Simulation summary

r²SCAN+rVV10 gives cesium cadmium arsenide (CsCdAs) (P6_3/mmc) an E_form of -0.53 eV/atom.